{"formula": "a free-standing (100) film of 6 cation layers cut from polar orthorhombic (Pca21) Hf0.5Zr0.5O2", "case": "polar axis c, Hf and Zr in alternate planes, with 1 NH3 taken up on each face per 26 Å² cell", "xc": "r²SCAN+rVV10", "remark": "not checked against measurements", "average M–(μ_2-NH2) bond length at the P+ surface [angstrom]": 2.24, "mean atoms-in-molecules (AIM) charge of NH2 shared by 2 cations on the positively poled face [e]": -0.57, "mean bond length of oxygen with 2 cation neighbours on the positively polarised face [angstrom]": 2.01, "mean Bader charge q_B of μ_2-O at the surface on the positive side of the polarization [e]": -1.26, "mean bond length of oxygen with 3 cation neighbours on the positively polarised face [angstrom]": 2.15, "mean Bader charge q_B of μ_3-O at the surface on the positive side of the polarization [e]": -1.35}
{"formula": "a free-standing (-101) film of 8 cation layers cut from monoclinic (P21/c) ZrO2", "case": "with 3 NH3 taken up on each face per 35 Å² cell", "xc": "r²SCAN+rVV10", "remark": "not checked against measurements; some molecules are loosely bound and turn easily; sensitive to the arrangement of H", "average bond length of 2-fold cation-coordinated NH2 at the termination with the lower vacuum level [angstrom]": 2.33, "average Bader charge q(NH2) at sites with 2 nearest-neighbour cations on the face of lower vacuum level [e]": -0.64, "average bond length d of NH3 with 1 cation neighbor on the lower-vacuum-level side [angstrom]": 2.46, "avg. Bader charge of 1-fold cation-coordinated NH3 on the slab face with lower E_vac [e]": 0.04, "⟨M–O⟩ bond length of 3-coordinated O at the lower-vacuum-level termination [angstrom]": 2.11, "average Bader charge of 3-fold cation-coordinated oxygen at the lower-vacuum-level surface [e]": -1.32}